Ti2WAl9 (space group P4/mmm) / r²SCAN / density of states within about 0.4 eV of the Fermi level 0.551 states/eV per atom
Hf5NbC6 (space group C2/m) / optB88-vdW / density of states within about 0.4 eV of the Fermi level 0.184 states/eV per atom
W3TaMo2B2P2 (space group Pm) / GGA-PBEsol / density of states within about 0.4 eV of the Fermi level 0.526 states/eV per atom / energy of mixing from W3Mo3B2P2 and W3Ta3B2P2 in the Amm2 structure 9.924 meV/atom
Ti2SiGe (space group Pmma), Sb atom occupying a Si lattice site, 12.5% Sb / r²SCAN / density of states within about 0.4 eV of the Fermi level 0.531 states/eV per atom
cubic ReO3 (space group Pm-3m), N substituting for O, 1 in 24 / r²SCAN (remark: doubtful) / density of states within about 0.4 eV of the Fermi level 0.215 states/eV per atom
simple cubic Ge, neutral single vacancy, 32-atom cell / GFN1-xTB (tight binding) / density of states within about 0.4 eV of the Fermi level 0.521 states/eV per atom
Hf3ZrN4 (space group Pm-3m) / rev-vdW-DF2 / density of states within about 0.4 eV of the Fermi level 0.305 states/eV per atom
Mo3RuSi4 (space group P-6m2) / GGA-PBEsol / density of states within about 0.4 eV of the Fermi level 0.383 states/eV per atom / energy of mixing from RuSi and MoSi in the P-6m2 structure -36.38 meV/atom
YAuSn (space group P6_3mc) / WC / density of states within about 0.4 eV of the Fermi level 0.229 states/eV per atom
NiAs-type CrSb (space group P63/mmc), (11-20) surface, 8.0 Å film / GGA-PBEsol / density of states within about 0.4 eV of the Fermi level 0.637 states/eV per atom / spin polarisation near the Fermi level 41.42 % / largest spin moment on one atom 3.378 μB
NbWMo2S8 (space group P1), neutral H at an interstitial site, 24-atom cell / PBE+D3(BJ) (remark: doubtful) / density of states within about 0.4 eV of the Fermi level 0.139 states/eV per atom
CdI2-type FeI2, Ag atom occupying a Fe lattice site, 11.1% Ag / rev-vdW-DF2 / density of states within about 0.4 eV of the Fermi level 1.032 states/eV per atom / spin polarisation near the Fermi level -70.62 % / net spin moment of the cell 32.99 μB / largest spin moment on one atom 3.399 μB
ZnCdNi4O8 (space group F-43m) / LDA / density of states within about 0.4 eV of the Fermi level 0.622 states/eV per atom / spin polarisation near the Fermi level 50.09 % / largest spin moment on one atom 0.599 μB
WMoSi4 (space group P2_1/m), Ge atom occupying a Si lattice site (next to 2 Mo, 5 Si and 3 W), 1 in 16 / GGA-PBEsol / density of states within about 0.4 eV of the Fermi level 0.127 states/eV per atom
Nb3C2I (space group P-3m1) / LDA / density of states within about 0.4 eV of the Fermi level 0.480 states/eV per atom
testibiopalladite (PdSbTe), Co atom occupying a Pd lattice site, 1 in 8 / GGA-PBE / density of states within about 0.4 eV of the Fermi level 0.476 states/eV per atom